Calculated properties

* MgInSnAs3 in Imm2, Ge on In's site: derived from HSE06, and from a hydrogen-like model (on r2SCAN+rVV10's band mass), and from the study of a defect (r2SCAN+rVV10, against HSE06's band edges) formation energy ΔE_f of the ionised Ge impurity at E_F = E_C 0.18 eV